First-principles data

AlPdCaSr in #160
functional: r2SCAN+rVV10
ε2 at 0.5 eV excluding the intraband (Drude) term: 66
ε2 at 0.75 eV excluding the intraband (Drude) term: 19
ε2 at 1 eV excluding the intraband (Drude) term: 12
ε2 at 1.25 eV excluding the intraband (Drude) term: 16
ε2 at 1.5 eV excluding the intraband (Drude) term: 9.8
ε2 at 2 eV excluding the intraband (Drude) term: 4.2